| Compound | Case | Method | Remark | Result |
|---|---|---|---|---|
| Cl/Si(111) (1 ML, one Cl on each top Si) | surface Cl atom (bonded to Ru of the adsorbate; 2.3 Å above the adsorbate-free surface's top heavy atom) beside reacted RuO4 (split into ClO2Ru (with Cl from the slab, on Si) and 2 × O (on Si)), surface coverage 0.87 nm⁻² | r2SCAN ΔSCF on r2SCAN+rVV10 geometries | its lab check passed, but had no case like this; other products may be lower; less sure, as electrons probably drifted into a level that the hole pulls down | Cl 2p3/2 core ionization energy (relative to the vacuum level of the surface with no adsorbate, calibrated using one experimental peak) 203.88 eV |
| hydroxylated w-ZnO(0001) with a bridging OH coverage of 5.6 nm⁻² | Cl atom (in Cl2HSi; bonded to Si; Cl-Si 2.04 Å) of reacted SiHCl3 (split into Cl2HSi (on O) and Cl (on Zn)), surface coverage 0.92 nm⁻² | HSE06 ΔSCF on r2SCAN+rVV10 geometries | its lab check passed, but had no case like this; the slab has an unscreened polarization field; the slab's own field lowers the top's lines by roughly 0.2 eV against the substrate's; other products may be lower | Cl 2p3/2 core ionization energy (relative to the vacuum level of the surface with no adsorbate, calibrated using one experimental peak) 203.42 eV |
| clean Si₀.₅Ge₀.₅(100)-p(2×2) with buckled dimers | Cl atom (bonded to Mo, and to Si of the surface) of intact adsorbed MoO2Cl2, surface coverage 0.82 nm⁻² | PBEsol ΔSCF on r2SCAN+rVV10 geometries | its lab check passed, but had no case like this; one random arrangement of the alloy; at best metastable, as a reacted form is lower; less sure, as electrons probably drifted into a level that the hole pulls down | Cl 2p3/2 core ionization energy (relative to the vacuum level of the surface with no adsorbate, calibrated using one experimental peak) 204.44 eV |
| AlN(10-10) fully covered with Al-OH and N-H groups (one OH per top Al, one H per top N) | Cl atom (bonded to B; accepting an H bond from O; one of 3 alike) of intact adsorbed BCl3, surface coverage 1.08 nm⁻² | HSE06 ΔSCF on r2SCAN+rVV10 geometries | its lab check passed, but had no case like this; the surface is metastable, as it has a lower form; a bond of the surface opens | Cl 2p3/2 core ionization energy (relative to the vacuum level of the surface with no adsorbate, calibrated using one experimental peak) 203.35 eV |
| amorphous HfO2 with 6.7 F per nm² | Cl atom (in Cl3Si; bonded to Si; one of 3 alike) of reacted SiCl4 (split into Cl3Si (on O) and Cl (on Hf)), coverage 0.84 per nm² | HSE06 ΔSCF on r2SCAN+rVV10 geometries | its lab check passed, but had no case like this; one small patch, and a learned potential made the glass; the surface is metastable, as it has a lower form; other products may be lower | Cl 2p3/2 core ionization energy (relative to the vacuum level of the surface with no adsorbate, calibrated using one experimental peak) 205.65 eV |
| pristine Cu(110) | Cl atom (bonded to 2 Cu of the surface) of the adsorbed product of the step MoCl5 → MoCl4* + Cl*, surface coverage 0.93 nm⁻² | PBEsol ΔSCF on r2SCAN+rVV10 geometries | its lab check passed, but had no case like this; the product may have lower forms | Cl 2p3/2 binding energy (referenced to the Fermi level, calibrated to one measured line) 198.10 eV |